At the PBEsol level, Hg(Ga) (8-fold site) in hexagonal Zr5Ga4 [P6_3/mcm, no. 193] (1 in every 16 substituted) shows a substitution energy of 1.03 eV.
At the PET-OMat-S (machine-learned potential) level, La(Y) (next to 3 Ca, 12 Mg and 1 Y) in trigonal CaMg8Y3 [P3m1, no. 156] (1 in every 9 substituted) shows a substitution energy of -0.09 eV.
According to MS-PBEl, Ru substituting for Rh in Mg2RhAl3 [R-3m] (1 in 4) (remark: doubtful: it includes the strain energy of another functional's geometry) has a substitution energy of 0.67 eV.
At the rVV10 level, Al substituting for Si (site 2 of 3) in Si7CGe6 [R3] (1 in 14) (remark: doubtful: it includes the strain energy of another functional's geometry) shows a substitution energy of -0.05 eV.
According to HSE06, Hf(Sc) in rhombohedral Sc2PBi [R-3m, no. 166] (1 in every 14 substituted) has a substitution energy of 0.86 eV.
According to r2SCAN-L, As(Sb) in rhombohedral Sb2Se2Te [R-3m, no. 166] (1 in every 14 substituted) (remark: doubtful: it includes the strain energy of another functional's geometry) has a substitution energy of 0.33 eV.
At the r2SCAN level, Zn substituting for Cu in LaCuO3 [R-3c] (1 in 8) (remark: doubtful) shows a substitution energy of -1.12 eV.
At the SevenNet-l3i5 (machine-learned potential) level, H(O) (site 3 of 3) in orthorhombic MgSeO4 [Pnma, no. 62] (1 in every 32 substituted) shows a substitution energy of 1.72 eV.
At the HSE06 level, Si substituting for As (site 2 of 3) in In4Al3P4As3 [Cm] (1 in 9) (remark: doubtful: it includes the strain energy of another functional's geometry) shows a substitution energy of 1.99 eV.
According to PET-OMAD-S (machine-learned potential), Ti(Ca) in orthorhombic Ca2MgCu4Si3 [C222, no. 21] (1 in every 6 substituted) has a substitution energy of 0.83 eV.
At the PBEsol level, S(N) in tetragonal Mn7PdN2 [P4/mmm, no. 123] (1 in every 8 substituted) (remark: doubtful) shows a substitution energy of 2.46 eV.
At the PBEsol level, Ni substituting for Si in Hf3Si2 [P4/mbm] (1 in 12) shows a substitution energy of 1.56 eV.
According to vdW-DF2, Sb(Te) (site 4 of 4) in monoclinic Ge7S2SeTe4 [Cm, no. 8] (1 in every 12 substituted) (remark: doubtful: it includes the strain energy of another functional's geometry) has a substitution energy of 1.64 eV.
According to PBEsol+D3(BJ), Ge(Ga) in tetragonal Ag6ZnGa [P4/mmm, no. 123] (1 in every 4 substituted) (remark: doubtful: it includes the strain energy of another functional's geometry) has a substitution energy of 0.50 eV.
According to r2SCAN, Ba(Hf) (15-fold site) in trigonal Hf5Si3 [P-31m, no. 162] (1 in every 30 substituted) has a substitution energy of 3.98 eV.
According to vdW-DF-cx, Y(W) in tetragonal W2B [I4/mcm, no. 140] (1 in every 16 substituted) (remark: doubtful: it includes the strain energy of another functional's geometry) has a substitution energy of 1.78 eV.
At the LDA level, Sn substituting for Al in Sc9ZrAl2 [P4/mmm] (1 in 4) (remark: doubtful: it includes the strain energy of another functional's geometry) shows a substitution energy of -0.87 eV.
According to PBEsol, Pt(Co) (next to 7 Si and 1 V) in rhombohedral VCo2Si3 [R3m, no. 160] (1 in every 8 substituted) has a substitution energy of -0.37 eV.
According to LDA, Ru substituting for Nb (next to 2 Au and 12 Nb) in Nb3Au2 [I4/mmm] (1 in 15) (remark: doubtful: it includes the strain energy of another functional's geometry) has a substitution energy of 0.30 eV.
At the BEEF-vdW level, Hf(Sc) (site 2 of 3) in triclinic Sc5SeS5 [P-1, no. 2] (1 in every 15 substituted) (remark: doubtful: it includes the strain energy of another functional's geometry) shows a substitution energy of 1.39 eV.
According to PBEsol, Pt substituting for Pd (12-fold site) in Pd7SnP2 [Fmmm] (1 in 21) has a substitution energy of 0.24 eV.
According to r2SCAN, Ta(Zr) in tetragonal Zr4NiCu [I422, no. 97] (1 in every 16 substituted) has a substitution energy of 0.45 eV.
At the MS1 level, Ga(Sb) in rhombohedral PdPt2Sb2 [R-3m, no. 166] (1 in every 14 substituted) (remark: doubtful: it includes the strain energy of another functional's geometry) shows a substitution energy of 0.23 eV.
According to r2SCAN+rVV10, Se(Ge) (site 1 of 2) in tetragonal Ge [P4_32_12, no. 96] (1 in every 48 substituted) (remark: doubtful: it includes the strain energy of another functional's geometry) has a substitution energy of 1.01 eV.